First-principles data

formula  space group  case  functional  result
SrIn2S4  Cccm  at 600 K  r²SCAN+rVV10  a-axis lattice thermal conductivity 2.0 W/(m·K); κ_L,b 1.0 W/(m·K); lattice part of the thermal conductivity along c 1.1 W/(m·K)
tungsten(VI) oxytetrachloride  I4, #79  at 300 K  r²SCAN+rVV10  phonon thermal conductivity (κ_ph) 2.0 W/(m·K); lattice thermal conductivity κ_pure of isotopically pure material 2.0 W/(m·K); phonon thermal conductivity for a grain size of 100 nm 1.7 W/(m·K); lattice contribution to the thermal diffusivity 1.3 mm²/s; ρc_v 1.56 MJ/(m³ K); heat-capacity-weighted anharmonic phonon linewidth as a percentage of frequency 3.6